When ScYN₂ [P4/mmm] is calculated with PBEsol, the lowest q = 0 optical phonon frequency ν_opt (minus sign if imaginary) is -146.8 cm^-1. When ilmenite zinc tin trioxide is calculated with PBE, the lowest q = 0 optical phonon frequency ν_opt (minus sign if imaginary) is 104.5 cm^-1, the average electronic part of the relative permittivity is 4.871 and the n_∞ (orientational average) is 2.207. When ZnO (zinc monoxide) is calculated with MACE-MPA-0 (machine-learned potential), the lowest q = 0 optical phonon frequency ν_opt (minus sign if imaginary) is 92.88 cm^-1. We ran r2SCAN+D4 on K₃SI [R3] and found that its lowest q = 0 optical phonon frequency ν_opt (minus sign if imaginary) is 34.06 cm^-1, its average electronic part of the relative permittivity is 2.708 and its n_∞ (orientational average) is 1.645.